DFT results

Calculations on KBiGe2P4 (space group I-4) with PET-OMat-S (machine-learned potential) yield a lowest optical-branch frequency at the BZ center (negative for an imaginary mode) of -39.84 cm-1. With SevenNet-0 (machine-learned potential), we obtain for ordered Sc0.5Al0.5N (space group P4/mmm) (under 6 GPa) a lowest optical-branch frequency at the BZ center (negative for an imaginary mode) of -122.1 cm-1. Calculations on In2CO (space group P4/mmm) with MACE-MPA-0 (machine-learned potential) yield a lowest optical-branch frequency at the BZ center (negative for an imaginary mode) of -44.02 cm-1. Calculations on HfSc2PbO6 (space group P4/mmm) with SevenNet-0 (machine-learned potential) yield a lowest optical-branch frequency at the BZ center (negative for an imaginary mode) of -255.4 cm-1. With DFT (PBEsol), we obtain for PbIn3 (space group Cmmm) a lowest optical-branch frequency at the BZ center (negative for an imaginary mode) of 27.81 cm-1. With DFT (PBE), we obtain for Ge9C (space group R3m) a lowest optical-branch frequency at the BZ center (negative for an imaginary mode) of 47.06 cm-1. Calculations on diantimony tritelluride (Sb2Te3) (space group R-3m) (under 4 GPa) with PBE+D3 yield a lowest optical-branch frequency at the BZ center (negative for an imaginary mode) of 63.48 cm-1. With DFT (PBE), we obtain for Sn7C (space group P-43m) ((001) biaxial strain, ε∥ = -4.5%, ε⊥ = 0) a lowest optical-branch frequency at the BZ center (negative for an imaginary mode) of 21.38 cm-1. With PET-OMAD-S (machine-learned potential), we obtain for Ga2AlP3 (space group Cc) a lowest optical-branch frequency at the BZ center (negative for an imaginary mode) of 77.16 cm-1. Calculations on HgGeNAs (space group P3m1) with PET-OMAD-S (machine-learned potential) yield a lowest optical-branch frequency at the BZ center (negative for an imaginary mode) of 48.02 cm-1. Calculations on NbVC2 (space group P-6m2) with DFT (PBE) yield a lowest optical-branch frequency at the BZ center (negative for an imaginary mode) of 184.9 cm-1. Calculations on Mo2W (space group P-3m1) (+2.4% uniaxial strain parallel to [0001]) with DFT (PBEsol) yield a lowest optical-branch frequency at the BZ center (negative for an imaginary mode) of 182.0 cm-1. With PET-OMat-S+D3(BJ) (machine-learned potential), we obtain for ordered Hg0.5Zn0.5S (space group P3m1) (biaxially strained by -3.6% in the (0001) plane) a lowest optical-branch frequency at the BZ center (negative for an imaginary mode) of 39.80 cm-1. Calculations on InYAlN3 (space group Cm) with PET-OMAD-S (machine-learned potential) yield a lowest optical-branch frequency at the BZ center (negative for an imaginary mode) of 79.56 cm-1. With SevenNet-0+D3(BJ) (machine-learned potential), we obtain for Ga3InTe2Se2 (space group P3m1) (biaxially strained by -0.8% in the (0001) plane) a lowest optical-branch frequency at the BZ center (negative for an imaginary mode) of 14.84 cm-1. Calculations on ordered Cd0.5Zn0.5O (space group P-4m2) ([100] axis strained by +1.5%, remaining dimensions unchanged) with DFT (PBEsol) yield a lowest optical-branch frequency at the BZ center (negative for an imaginary mode) of 95.33 cm-1.